{"formula": "wurtzite lithium bromide", "sg": "P63mc", "xc": "r2SCAN+rVV10", "relative energy of the rock-salt form [meV per atom]": -13}